Relaxed structures from a DFT study of interstitial H near the interface of SiO2 on Ge(001)

They can include metastable forms and reference structures, such as a clean host or a free molecule. Learned potentials proposed many of the starting structures, and made any amorphous part.

A periodic cell (Ge96H5O71Si30, net moment 1 μB), relaxed in r2SCAN:
202
Lattice="11.3532 0 0 0 11.3532 0 -0.0758 -0.4005 28.642" pbc="T T T"
O 11.32 5.714 0.365
O 5.65 11.207 0.365
Ge 9.808 10.157 0.613
Ge 6.919 6.878 0.791
Ge 10.253 4.395 0.88
Ge 6.681 1.127 1.042
Ge 3.594 3.712 1.008
Ge 4.494 10.056 1.038
Ge 1.974 1.857 1.076
Ge 1.116 6.816 1.144
Ge 8.412 5.485 2.146
Ge 11.156 8.632 2.112
Ge 0.033 2.748 2.283
Ge 5.412 2.75 2.309
Ge 5.633 8.343 2.308
Ge 8.427 11.293 2.272
Ge 2.681 5.474 2.426
Ge 2.842 11.313 2.357
Ge 9.796 7.092 3.52
Ge 6.964 4.127 3.604
Ge 1.317 9.859 3.636
Ge 9.888 1.347 3.661
Ge 4.169 6.947 3.704
Ge 7.076 9.793 3.707
Ge 4.206 1.298 3.864
Ge 1.289 4.119 3.88
Ge 8.371 2.728 5.018
Ge 11.206 5.714 5.02
Ge 5.622 5.552 5.106
Ge 2.734 8.406 5.072
Ge 8.462 8.38 5.122
Ge 11.288 11.259 5.111
Ge 2.759 2.708 5.247
Ge 5.656 11.199 5.165
Ge 9.571 4.435 6.264
Ge 1.326 6.994 6.534
Ge 7.005 6.995 6.534
Ge 4.19 9.772 6.531
Ge 9.892 9.803 6.531
Ge 1.408 1.204 6.598
Ge 7.07 1.296 6.554
Ge 4.225 4.141 6.573
H 10.628 3.481 7.17
Ge 5.595 8.38 7.941
Ge 5.632 2.7 7.979
Ge 2.775 5.557 7.952
Ge 8.379 5.616 7.984
Ge 11.301 8.407 7.986
Ge 2.813 11.164 7.982
Ge 8.482 11.215 7.958
Ge 0.176 2.502 8.191
Ge 9.883 1.241 9.424
Ge 4.213 1.261 9.394
Ge 7.049 4.118 9.4
Ge 4.205 6.96 9.38
Ge 9.882 6.963 9.399
Ge 1.366 9.806 9.425
Ge 7.031 9.787 9.36
Ge 1.451 4.127 9.464
Ge 11.296 -0.123 10.845
Ge 8.483 2.689 10.799
Ge 5.621 5.535 10.807
Ge 11.313 5.53 10.817
Ge 2.81 8.382 10.798
Ge 8.441 8.39 10.809
Ge 5.631 11.189 10.803
Ge 2.84 2.676 10.861
Ge 7.071 1.244 12.2
Ge 9.914 4.07 12.226
Ge 1.404 6.974 12.2
Ge 7.017 6.969 12.239
Ge 9.839 9.845 12.223
Ge 1.372 1.279 12.28
Ge 4.266 4.086 12.255
Ge 4.207 9.789 12.253
Ge -0.033 8.466 13.525
Ge 5.698 2.636 13.635
Ge 2.824 5.522 13.601
Ge 8.464 5.499 13.568
Ge 2.769 -0.175 13.691
Ge 8.426 -0.129 13.715
Ge 11.309 2.679 13.728
Ge 5.588 8.37 13.71
Ge 9.938 6.97 14.824
Ge 4.208 1.265 15.048
Ge 7.118 4.055 15.027
Ge 1.359 4.208 15.075
Ge 4.152 6.944 15.12
Ge 1.363 9.744 15.13
Ge 9.862 1.263 15.179
Ge 6.991 9.783 15.154
Ge 0.388 6.167 16.221
Ge 3.066 3.001 16.306
Ge 5.511 5.296 16.341
Ge 8.715 8.453 16.274
Ge 2.248 7.838 16.378
Ge 5.551 -0.118 16.541
Ge 8.826 3.056 16.465
Ge 11.033 10.904 16.517
H 9.92 4.109 16.635
O 9.983 9.526 16.844
O 4.241 4.193 16.904
O 6.652 0.986 17.38
O 2.455 2.321 17.836
O 6.491 5.678 17.786
O 10.856 6.043 17.769
O 8.284 7.66 17.783
H 2.538 8.169 17.84
O 4.604 10.432 17.835
O 5.709 8.082 18.128
O 11.3 -0.008 18.224
O 8.389 2.706 18.156
Si 6.949 7.08 18.462
Si 7.05 1.934 18.633
O 1.262 4.492 18.732
Si 5.175 9.377 18.933
O 5.879 2.975 18.988
Si 2.218 3.26 19.127
Si 0.146 5.57 19.172
O 8.951 10.594 19.336
Si 10.556 10.731 19.533
O 3.565 3.926 19.688
O 6.415 9.986 19.744
O 0.825 6.854 19.89
O 11.066 9.237 19.878
O 7.271 1.096 19.989
O 4.053 8.882 19.967
Si 5.08 3.739 20.143
O 10.39 4.887 20.11
O 7.277 7.015 20.066
Si 7.638 10.897 20.219
O 1.596 2.397 20.344
O 5.606 5.215 20.448
O 10.856 0.352 20.788
Si 0.499 8.175 20.768
O 9.553 2.61 21.219
Si 6.884 5.868 21.153
Si 9.572 4.225 21.326
O 8.065 4.778 21.279
O 1.859 8.875 21.308
Si 3.399 8.393 21.353
O 3.374 6.768 21.474
O 5.143 2.979 21.574
O 1.674 4.543 21.835
O 7.881 10.627 21.786
Si 10.448 1.438 21.906
Si 1.62 2.895 21.891
O 11.055 7.669 22.093
Si 2.669 5.687 22.467
O 0.37 2.163 22.581
O 6.474 6.37 22.648
O 4.189 9.079 22.589
O 2.898 2.423 22.742
O 10.306 4.601 22.726
Si 4.264 3.272 22.905
O 9.673 0.669 23.102
Si 8.186 0.057 23.169
O 3.872 4.832 23.15
O 7.175 1.298 23.385
O 1.765 6.576 23.478
O 4.859 0.144 23.555
Si 0.361 7.4 23.556
Si 4.343 10.008 23.907
O 8.323 5.348 24.142
Si 5.8 1.273 24.225
O 5.101 2.724 24.151
Si 9.909 5.151 24.187
Si 7.048 6.312 24.173
O 0.614 8.843 24.225
O 10.68 6.545 24.447
O 7.959 10.364 24.377
O 7.519 7.801 24.551
O 2.897 10.184 24.587
O 5.474 9.385 24.896
Si 7.073 9.238 25.123
Si 1.619 9.505 25.287
O 10.222 4.14 25.414
O 6.115 5.714 25.378
O 6.095 1.005 25.801
O 8.293 2.45 26.056
O 2.188 8.327 26.243
O 0.789 10.59 26.168
Si 9.196 3.693 26.586
H 9.63 7.944 26.629
O 7.468 9.28 26.702
Si 6.878 2.054 26.758
Si 6.525 4.979 26.787
O 6.007 3.438 26.86
O 8.157 4.919 26.933
Si 8.631 8.521 27.554
Si 2.422 8.371 27.834
Si 0.79 10.877 27.766
O 9.937 3.241 27.942
O 1.661 0.857 28.045
O 5.921 5.77 28.076
O 7.224 1.456 28.203
H 3.854 3.675 28.213
O 3.925 8.834 28.186
O 2.066 6.93 28.436
O 10.717 -0.286 28.501
O 1.432 9.527 28.455
O 8.055 7.425 28.573

A periodic cell (Ge96H5O71Si30, charge +1), relaxed in r2SCAN:
202
Lattice="11.3532 0 0 0 11.3532 0 -0.0758 -0.4005 28.642" pbc="T T T"
O 0.012 5.657 0.335
O 5.659 11.204 0.356
Ge 9.831 10.11 0.61
Ge 6.946 6.856 0.791
Ge 10.277 4.361 0.857
Ge 6.72 1.103 1.017
Ge 3.656 3.689 1.028
Ge 4.523 10.03 1.021
Ge 2.02 1.838 1.082
Ge 1.145 6.772 1.113
Ge 8.448 5.46 2.144
Ge 11.169 8.551 2.108
Ge 0.064 2.725 2.269
Ge 5.492 2.729 2.321
Ge 5.663 8.324 2.302
Ge 2.873 11.28 2.344
Ge 8.448 11.259 2.26
Ge 2.715 5.46 2.415
Ge 9.906 1.325 3.636
Ge 7.042 4.104 3.645
Ge 9.83 7.016 3.569
Ge 1.352 9.79 3.587
Ge 4.203 6.925 3.697
Ge 7.106 9.766 3.704
Ge 4.266 1.259 3.833
Ge 1.314 4.111 3.858
Ge 11.273 11.167 5.025
Ge 8.46 2.7 5.087
Ge 5.653 5.535 5.105
Ge 11.24 5.628 5.105
Ge 2.76 8.38 5.065
Ge 8.485 8.355 5.124
Ge 2.841 2.731 5.176
Ge 5.687 11.173 5.167
Ge 1.583 1.029 6.332
Ge 9.779 4.233 6.502
Ge 1.346 6.997 6.537
Ge 7.032 6.972 6.539
Ge 4.212 9.75 6.521
Ge 9.897 9.789 6.542
Ge 7.075 1.286 6.555
Ge 4.248 4.144 6.586
H 0.574 1.945 7.267
Ge 2.787 5.578 7.947
Ge 5.65 2.705 7.985
Ge 8.409 5.59 7.999
Ge 5.616 8.363 7.952
Ge 11.301 8.397 7.992
Ge 2.836 11.145 8.001
Ge 8.472 11.214 7.956
Ge 11.043 2.991 8.188
Ge 4.208 1.288 9.392
Ge 9.819 1.289 9.426
Ge 7.035 4.141 9.422
Ge 1.403 4.198 9.447
Ge 4.199 6.977 9.393
Ge 9.862 6.984 9.419
Ge 1.344 9.816 9.425
Ge 7.021 9.799 9.368
Ge 5.611 -0.148 10.809
Ge 11.292 -0.067 10.821
Ge 2.78 2.686 10.828
Ge 8.433 2.709 10.843
Ge 5.602 5.555 10.821
Ge 2.797 8.407 10.806
Ge 8.423 8.414 10.822
Ge 11.294 5.583 10.855
Ge 7.027 1.258 12.229
Ge 4.212 4.109 12.231
Ge 9.897 4.091 12.241
Ge 1.39 7.02 12.228
Ge 9.821 9.896 12.204
Ge 1.352 1.303 12.291
Ge 7.002 6.988 12.252
Ge 4.195 9.807 12.263
Ge 11.296 8.518 13.531
Ge 5.64 2.66 13.634
Ge 2.802 5.547 13.611
Ge 8.447 5.522 13.581
Ge 2.753 -0.155 13.695
Ge 8.408 -0.104 13.727
Ge 11.291 2.703 13.742
Ge 5.576 8.39 13.722
Ge 9.918 7.005 14.824
Ge 7.08 4.075 15.018
Ge 4.177 1.283 15.064
Ge 1.34 4.234 15.086
Ge 4.139 6.965 15.131
Ge 1.347 9.777 15.139
Ge 9.842 1.288 15.19
Ge 6.977 9.803 15.167
Ge 0.37 6.197 16.221
Ge 3.042 3.022 16.322
Ge 8.699 8.475 16.291
Ge 5.493 5.317 16.353
Ge 2.232 7.864 16.38
Ge 5.531 -0.1 16.549
Ge 8.789 3.081 16.461
Ge 11.019 10.932 16.531
H 9.868 4.151 16.616
O 9.983 9.539 16.837
O 4.22 4.216 16.907
O 6.631 1.011 17.373
O 2.433 2.337 17.844
O 6.492 5.691 17.782
O 10.837 6.058 17.761
O 8.274 7.681 17.797
H 2.524 8.195 17.84
O 4.588 10.436 17.832
O 8.362 2.729 18.15
O 5.694 8.088 18.127
O 11.299 0.01 18.231
Si 6.939 7.093 18.472
Si 7.026 1.954 18.635
O 1.238 4.504 18.728
Si 5.166 9.385 18.935
O 5.855 2.991 18.988
Si 2.196 3.276 19.139
Si 0.125 5.584 19.17
O 8.948 10.623 19.326
Si 10.551 10.748 19.541
O 3.545 3.945 19.687
O 6.416 9.998 19.725
O 0.805 6.869 19.883
O 11.052 9.251 19.88
O 7.254 1.11 19.985
O 4.051 8.894 19.975
Si 5.059 3.754 20.148
O 10.365 4.901 20.101
O 7.264 7.024 20.074
Si 7.633 10.913 20.212
O 1.579 2.413 20.354
O 5.589 5.229 20.449
O 10.853 0.367 20.795
Si 0.487 8.188 20.769
O 9.543 2.619 21.219
Si 6.869 5.874 21.16
Si 9.556 4.234 21.323
O 8.047 4.781 21.28
O 1.85 8.885 21.303
Si 3.389 8.4 21.358
O 3.361 6.776 21.474
O 5.124 2.992 21.576
O 1.663 4.555 21.842
O 7.877 10.635 21.776
Si 10.439 1.45 21.913
Si 1.606 2.909 21.903
O 11.047 7.681 22.096
Si 2.66 5.698 22.474
O 0.356 2.179 22.594
O 4.174 9.079 22.6
O 10.295 4.617 22.718
O 6.463 6.37 22.658
O 2.885 2.434 22.752
Si 4.251 3.282 22.912
O 9.663 0.676 23.105
Si 8.178 0.059 23.163
O 3.862 4.843 23.159
O 7.164 1.299 23.378
O 1.758 6.589 23.483
O 4.847 0.147 23.552
Si 0.352 7.41 23.558
Si 4.334 10.013 23.913
Si 5.789 1.275 24.218
O 5.094 2.728 24.154
Si 9.905 5.157 24.183
O 8.316 5.346 24.153
Si 7.04 6.307 24.181
O 0.605 8.85 24.234
O 10.669 6.554 24.449
O 7.952 10.361 24.367
O 7.505 7.796 24.567
O 2.89 10.195 24.601
O 5.467 9.394 24.905
Si 7.067 9.241 25.122
Si 1.617 9.503 25.292
O 10.228 4.143 25.408
O 6.115 5.703 25.393
O 6.092 0.998 25.793
O 8.296 2.445 26.035
O 2.197 8.319 26.238
O 0.786 10.57 26.198
Si 9.202 3.683 26.572
H 9.634 7.916 26.609
Si 6.887 2.041 26.742
O 7.481 9.283 26.702
Si 6.533 4.963 26.793
O 6.016 3.421 26.873
O 8.165 4.905 26.944
Si 8.638 8.5 27.532
Si 2.45 8.349 27.823
Si 0.818 10.852 27.792
O 9.937 3.209 27.928
O 1.691 0.836 28.06
O 5.935 5.746 28.094
O 7.256 1.431 28.182
H 3.919 3.648 28.233
O 3.958 8.802 28.176
O 2.097 6.904 28.42
O 1.471 9.501 28.472
O 10.763 -0.317 28.567
O 8.068 7.417 28.571

A periodic cell (Ge96H5O71Si30, net moment 1 μB), relaxed in r2SCAN:
202
Lattice="11.3532 0 0 0 11.3532 0 -0.0758 -0.4005 28.642" pbc="T T T"
O -0.002 5.67 0.35
O 5.657 11.19 0.379
Ge 9.833 10.119 0.616
Ge 6.925 6.861 0.794
Ge 10.264 4.369 0.863
Ge 3.678 3.671 1.048
Ge 6.679 1.107 1.068
Ge 2.022 1.834 1.1
Ge 1.141 6.789 1.107
Ge 4.511 10.036 1.066
Ge 8.429 5.464 2.148
Ge 11.17 8.574 2.134
Ge 0.04 2.708 2.249
Ge 5.657 8.322 2.333
Ge 8.451 11.268 2.273
Ge 5.431 2.691 2.436
Ge 2.739 5.48 2.38
Ge 2.887 11.318 2.424
Ge 7.043 4.096 3.65
Ge 9.783 7.055 3.563
Ge 1.342 9.82 3.625
Ge 9.905 1.321 3.663
Ge 4.193 6.928 3.723
Ge 7.083 9.79 3.712
Ge 1.252 4.182 3.759
Ge 4.156 1.32 3.999
Ge 8.47 2.713 5.103
Ge 5.678 5.54 5.104
Ge 11.194 5.649 5.073
Ge 2.747 8.384 5.086
Ge 8.467 8.378 5.146
Ge 11.3 11.209 5.085
Ge 5.654 11.194 5.187
Ge 2.444 3.039 5.543
H 1.522 3.999 6.473
Ge 9.876 4.152 6.523
Ge 1.354 6.955 6.532
Ge 4.203 9.752 6.54
Ge 9.911 9.786 6.542
Ge 1.306 1.188 6.613
Ge 7.104 1.258 6.56
Ge 4.322 4.165 6.606
Ge 7.058 6.952 6.553
Ge 5.682 2.676 7.986
Ge 11.274 2.701 7.967
Ge 8.469 5.536 7.979
Ge 2.818 5.559 7.978
Ge 5.619 8.347 7.96
Ge 11.321 8.377 7.985
Ge 2.796 11.17 7.974
Ge 8.502 11.198 7.979
Ge 4.204 1.269 9.379
Ge 9.866 1.314 9.389
Ge 1.378 4.115 9.377
Ge 7.058 4.13 9.413
Ge 4.199 6.981 9.411
Ge 9.88 6.961 9.406
Ge 1.36 9.81 9.42
Ge 7.031 9.785 9.361
Ge 11.287 -0.078 10.803
Ge 2.785 2.684 10.81
Ge 8.46 2.691 10.82
Ge 5.617 5.546 10.811
Ge 11.318 5.535 10.812
Ge 2.806 8.409 10.815
Ge 8.437 8.394 10.81
Ge 5.618 11.196 10.796
Ge 7.047 1.25 12.206
Ge 4.226 4.091 12.214
Ge 9.909 4.079 12.222
Ge 1.396 6.987 12.196
Ge 7.017 6.973 12.242
Ge 9.835 9.878 12.19
Ge 1.365 1.285 12.269
Ge 4.204 9.807 12.263
Ge 11.31 8.494 13.509
Ge 5.657 2.647 13.618
Ge 2.814 5.532 13.592
Ge 8.462 5.508 13.571
Ge 2.759 -0.159 13.693
Ge 8.418 -0.118 13.71
Ge 11.304 2.687 13.72
Ge 5.587 8.379 13.707
Ge 9.932 6.993 14.812
Ge 7.091 4.064 15.008
Ge 4.191 1.28 15.053
Ge 1.349 4.221 15.068
Ge 4.147 6.953 15.11
Ge 1.351 9.761 15.125
Ge 9.855 1.275 15.171
Ge 6.985 9.792 15.151
Ge 0.384 6.185 16.206
Ge 3.053 3.018 16.308
Ge 5.497 5.308 16.338
Ge 8.71 8.466 16.272
Ge 8.802 3.068 16.445
Ge 2.243 7.852 16.364
Ge 5.543 -0.106 16.536
Ge 11.022 10.919 16.521
H 9.883 4.135 16.606
O 9.971 9.543 16.849
O 4.225 4.212 16.912
O 6.648 0.994 17.374
O 2.436 2.336 17.834
O 6.483 5.692 17.776
O 10.853 6.062 17.756
O 8.283 7.666 17.778
H 2.534 8.177 17.826
O 4.598 10.445 17.832
O 8.377 2.722 18.142
O 5.71 8.102 18.12
O 11.288 0.004 18.229
Si 6.944 7.093 18.453
Si 7.043 1.946 18.624
O 1.266 4.521 18.725
Si 5.169 9.39 18.93
O 5.869 2.985 18.979
Si 2.201 3.274 19.125
Si 0.138 5.588 19.162
O 8.941 10.603 19.347
Si 10.546 10.743 19.54
O 3.553 3.915 19.702
O 6.402 10.004 19.75
O 0.809 6.869 19.894
O 11.056 9.25 19.889
O 7.266 1.113 19.984
O 4.046 8.888 19.959
Si 5.075 3.744 20.14
O 10.381 4.893 20.091
O 7.267 7.026 20.058
Si 7.626 10.915 20.225
O 1.555 2.421 20.336
O 5.593 5.226 20.434
O 10.848 0.363 20.795
Si 0.492 8.188 20.776
Si 6.873 5.877 21.14
O 9.545 2.621 21.214
Si 9.562 4.236 21.31
O 8.054 4.787 21.263
Si 3.395 8.401 21.348
O 1.856 8.886 21.31
O 3.365 6.776 21.468
O 5.156 2.992 21.574
O 1.66 4.558 21.837
O 7.862 10.654 21.795
Si 10.44 1.452 21.909
Si 1.604 2.911 21.884
O 11.055 7.684 22.106
Si 2.663 5.698 22.465
O 0.36 2.179 22.586
O 6.462 6.381 22.635
O 4.192 9.082 22.584
O 2.894 2.43 22.712
O 10.294 4.619 22.709
Si 4.258 3.278 22.894
O 9.664 0.687 23.107
O 3.865 4.838 23.142
Si 8.175 0.079 23.178
O 7.17 1.324 23.405
O 4.866 0.149 23.543
O 1.768 6.588 23.482
Si 0.36 7.406 23.567
Si 4.342 10.017 23.897
O 8.314 5.367 24.13
Si 5.786 1.284 24.231
O 5.077 2.728 24.151
Si 9.898 5.154 24.175
Si 7.04 6.331 24.157
O 0.61 8.842 24.251
O 7.948 10.386 24.387
O 10.682 6.539 24.451
O 7.513 7.822 24.528
O 2.887 10.21 24.559
O 5.465 9.397 24.9
Si 7.067 9.249 25.123
Si 1.632 9.519 25.288
O 10.195 4.125 25.39
O 6.108 5.743 25.368
O 6.062 1.014 25.811
O 8.263 2.441 26.068
O 2.245 8.354 26.229
O 0.805 10.591 26.187
Si 9.175 3.687 26.572
H 9.616 7.909 26.619
O 7.471 9.27 26.701
Si 6.839 2.07 26.766
O 5.981 3.463 26.831
Si 6.514 4.997 26.771
O 8.146 4.922 26.918
Si 8.633 8.505 27.549
Si 2.448 8.361 27.825
Si 0.819 10.864 27.788
O 9.924 3.236 27.921
O 1.699 0.836 28.069
O 5.922 5.784 28.067
O 7.152 1.506 28.233
O 3.948 8.794 28.221
H 3.984 3.598 28.256
O 2.045 6.911 28.371
O 10.749 -0.311 28.534
O 1.461 9.508 28.461
O 8.057 7.428 28.59

A periodic cell (Ge96H5O71Si30, net moment 1 μB), relaxed in r2SCAN:
202
Lattice="11.3532 0 0 0 11.3532 0 -0.0758 -0.4005 28.642" pbc="T T T"
O 11.344 5.667 0.353
O 5.645 11.197 0.364
Ge 9.82 10.114 0.626
Ge 6.925 6.855 0.8
Ge 10.267 4.362 0.878
Ge 6.706 1.097 1.031
Ge 3.64 3.685 1.032
Ge 4.506 10.031 1.043
Ge 1.999 1.835 1.096
Ge 1.132 6.779 1.127
Ge 11.164 8.574 2.129
Ge 8.432 5.469 2.163
Ge 0.049 2.724 2.3
Ge 5.47 2.726 2.327
Ge 5.646 8.321 2.328
Ge 8.442 11.261 2.283
Ge 2.703 5.455 2.426
Ge 2.861 11.286 2.374
Ge 7.011 4.107 3.641
Ge 9.815 7.042 3.563
Ge 1.327 9.818 3.624
Ge 9.893 1.321 3.669
Ge 4.179 6.927 3.716
Ge 7.091 9.764 3.719
Ge 4.251 1.272 3.855
Ge 1.31 4.11 3.88
Ge 8.42 2.709 5.091
Ge 5.627 5.524 5.129
Ge 11.196 5.632 5.098
Ge 2.732 8.383 5.091
Ge 8.477 8.356 5.146
Ge 11.293 11.209 5.099
Ge 2.785 2.674 5.228
Ge 5.67 11.175 5.184
Ge 1.375 1.202 6.545
Ge 9.755 4.212 6.485
Ge 1.331 6.972 6.548
Ge 7.022 6.962 6.546
Ge 4.179 9.768 6.536
Ge 9.877 9.806 6.549
Ge 7.08 1.263 6.573
Ge 4.21 4.127 6.585
H 1.179 3.99 6.679
Ge 0.225 3.053 7.642
Ge 8.539 -0.082 8.019
Ge 5.64 2.697 7.988
Ge 2.791 5.576 7.995
Ge 8.406 5.56 8.001
Ge 5.622 8.391 7.956
Ge 11.297 8.402 7.995
Ge 2.775 11.175 7.987
Ge 10.04 1.477 9.219
Ge 7.05 9.823 9.347
Ge 4.191 1.273 9.385
Ge 7.042 4.115 9.427
Ge 4.22 6.988 9.384
Ge 9.867 6.966 9.406
Ge 1.342 9.818 9.434
Ge 1.404 4.171 9.465
Ge 5.621 -0.148 10.806
Ge 11.251 -0.031 10.761
Ge 8.51 2.655 10.76
Ge 5.612 5.548 10.82
Ge 2.803 8.4 10.806
Ge 8.432 8.411 10.814
Ge 2.785 2.681 10.851
Ge 11.294 5.553 10.857
Ge 7.067 1.273 12.184
Ge 4.227 4.099 12.231
Ge 9.877 4.073 12.219
Ge 1.389 7.003 12.21
Ge 7.01 6.984 12.242
Ge 9.839 9.905 12.175
Ge 1.343 1.272 12.27
Ge 4.197 9.807 12.254
Ge 11.304 8.518 13.518
Ge 5.672 2.654 13.624
Ge 2.806 5.537 13.608
Ge 8.451 5.514 13.58
Ge 2.754 -0.157 13.696
Ge 8.414 -0.109 13.708
Ge 11.291 2.692 13.723
Ge 5.579 8.386 13.714
Ge 9.929 7.001 14.81
Ge 4.194 1.283 15.047
Ge 7.095 4.069 15.022
Ge 1.337 4.22 15.072
Ge 4.143 6.959 15.12
Ge 1.353 9.767 15.133
Ge 6.984 9.8 15.148
Ge 9.848 1.279 15.175
Ge 0.376 6.188 16.215
Ge 3.05 3.018 16.312
Ge 8.706 8.47 16.282
Ge 5.497 5.309 16.35
Ge 2.239 7.857 16.376
Ge 5.54 -0.104 16.541
Ge 8.805 3.07 16.463
Ge 11.021 10.923 16.527
H 9.893 4.127 16.632
O 4.221 4.213 16.913
O 9.965 9.549 16.855
O 6.639 0.998 17.382
O 2.441 2.336 17.842
O 6.483 5.687 17.792
O 10.845 6.059 17.764
O 8.274 7.672 17.789
H 2.528 8.183 17.839
O 4.596 10.439 17.834
O 5.699 8.089 18.136
O 11.298 0.003 18.233
O 8.372 2.721 18.156
Si 6.941 7.089 18.469
Si 7.035 1.947 18.634
O 1.248 4.506 18.735
Si 5.167 9.387 18.935
O 5.862 2.986 18.988
Si 2.204 3.274 19.133
Si 0.131 5.584 19.169
O 8.945 10.616 19.335
Si 10.549 10.744 19.54
O 3.551 3.94 19.695
O 6.41 9.998 19.741
O 0.809 6.867 19.892
O 11.049 9.248 19.891
O 7.258 1.11 19.992
O 4.046 8.898 19.973
Si 5.067 3.749 20.146
O 10.373 4.9 20.106
O 7.269 7.021 20.073
Si 7.631 10.912 20.218
O 1.582 2.412 20.351
O 5.596 5.224 20.454
O 10.852 0.364 20.795
Si 0.488 8.185 20.775
O 9.547 2.619 21.222
Si 6.875 5.874 21.16
Si 9.563 4.235 21.326
O 8.054 4.782 21.284
O 1.851 8.884 21.309
Si 3.391 8.401 21.356
O 3.365 6.776 21.472
O 5.133 2.985 21.574
O 1.666 4.554 21.843
O 7.878 10.636 21.784
Si 10.442 1.448 21.913
Si 1.61 2.907 21.898
O 11.052 7.677 22.103
Si 2.665 5.697 22.47
O 0.361 2.175 22.59
O 4.18 9.079 22.596
O 2.889 2.432 22.747
O 10.3 4.613 22.724
O 6.467 6.372 22.658
Si 4.257 3.278 22.907
O 9.667 0.676 23.107
Si 8.18 0.062 23.169
O 3.868 4.84 23.151
O 7.169 1.304 23.38
O 4.854 0.148 23.546
O 1.766 6.587 23.484
Si 0.359 7.406 23.565
Si 4.336 10.015 23.909
O 8.322 5.356 24.149
Si 5.793 1.276 24.219
O 5.095 2.727 24.152
Si 9.908 5.154 24.19
Si 7.041 6.311 24.183
O 0.611 8.847 24.239
O 7.951 10.365 24.372
O 10.682 6.546 24.455
O 7.502 7.802 24.566
O 2.889 10.201 24.586
O 5.466 9.397 24.904
Si 7.066 9.245 25.129
Si 1.623 9.509 25.295
O 10.222 4.137 25.412
O 6.114 5.701 25.389
O 6.092 0.997 25.792
O 8.296 2.44 26.044
O 2.214 8.33 26.237
O 0.791 10.581 26.189
Si 9.198 3.681 26.583
H 9.615 7.923 26.622
O 7.473 9.291 26.706
Si 6.885 2.037 26.75
Si 6.527 4.962 26.794
O 6.014 3.419 26.866
O 8.16 4.906 26.937
Si 8.626 8.51 27.552
Si 2.439 8.349 27.831
Si 0.805 10.857 27.79
O 9.932 3.217 27.938
O 1.672 0.84 28.065
O 5.924 5.744 28.089
O 7.241 1.421 28.185
H 3.89 3.643 28.233
O 3.945 8.789 28.199
O 2.057 6.905 28.407
O 10.738 -0.321 28.539
O 1.458 9.506 28.462
O 8.036 7.419 28.568
